DFT results

compound, space group, method, K_0 [GPa]
Bi2Pt2O7 pyrochlore, -, r2SCAN+rVV10, 205
Pt2Se3, R-3m, r2SCAN+rVV10, 59
SnMoO4, P213, r²SCAN, 20
LiSrYMg3N4, P3m1, r²SCAN, 115
Cs3Ta2As4O12I, R-3, r²SCAN, 23
Pb2LuTaO6, R3, r2SCAN+rVV10, 120
PtHg2, P-62m, LDA, 137
CaGaSiN3, Cc, r²SCAN, 177
Y5Co4Ga3, Pm, r²SCAN, 70
GaAsO4, Pnma, r2SCAN+rVV10, 105
CsOs12Si10Sb2, P4/mmm, r²SCAN, 116
Sc2Be15Si2, R-3m, r²SCAN, 118